{"compound": "Al₂NP", "space_group": "Pmn2₁, no. 31", "method": "DFT-r2SCAN", "lowest zone-centre optic mode frequency (negative when imaginary) [cm^-1]": 108.4, "mean phonon thermal conductivity κ_ph at a temperature of 300 K [W/(m·K)]": 36.80, "mean κ_lat of the monoisotopic crystal at T = 300 K [W/(m·K)]": 36.81}
{"compound": "Ti₆Hf₃CN₂", "space_group": "C2/m, no. 12", "method": "PET-OMat-S (machine-learned potential)", "shear modulus (VRH average) [GPa]": 72.05, "Hill Young's modulus E_H [GPa]": 183.4, "maximum zone-centre vibrational frequency of the computational cell [cm^-1]": 649.8, "Voigt-Reuss-Hill Poisson ratio ν_VRH": 0.273, "polycrystalline P-wave velocity [km/s]": 5.408, "aggregate shear-wave velocity V_S [km/s]": 3.023}
{"compound": "Cu₄RuNb", "space_group": "F-43m, no. 216", "method": "SevenNet-0 (machine-learned potential)", "enthalpy of formation [eV/atom]": 0.05}
{"compound": "Al₃TlInSb₅", "space_group": "Imm2, no. 44", "method": "DFT-PBEsol", "calculated band gap [eV]": 0.24}
{"compound": "InGa4As4Sb", "space_group": "Imm2", "method": "PET-MAD-S 1.6 (machine-learned potential)", "lowest zone-centre optic mode frequency (negative when imaginary) [cm^-1]": 50.20, "mean phonon thermal conductivity κ_ph at a temperature of 300 K [W/(m·K)]": 17.68, "mean κ_lat of the monoisotopic crystal at T = 300 K [W/(m·K)]": 17.90}
{"compound": "GaB₂As₃", "space_group": "Imm2, no. 44", "method": "DFT-PBEsol", "mass density [g/cc]": 5.383, "⟨d_NN⟩ [angstrom]": 2.133, "unit cell dimension a [angstrom]": 3.551, "unit-cell parameter b [angstrom]": 10.72, "c lattice constant [angstrom]": 5.121, "As-site bond distance averaged over the first neighbor shell [angstrom]": 2.106}
{"compound": "tetragonal BaO2", "space_group": "I4/mmm", "system": "-3% uniaxial strain along [100]", "method": "PET-MAD-S 1.6 (machine-learned potential)", "mean phonon thermal conductivity κ_ph at a temperature of 300 K [W/(m·K)]": 6.868, "κ_L perpendicular to c at 300 K [W/(m·K)]": 7.240, "lattice thermal conductivity parallel to c (300 K) [W/(m·K)]": 6.123, "mean κ_lat of the monoisotopic crystal at T = 300 K [W/(m·K)]": 6.896}
{"compound": "K₂HSI", "space_group": "P2₁/m, no. 11", "method": "DFT-PBEsol", "mean atomic volume [Å^3/atom]": 30.5}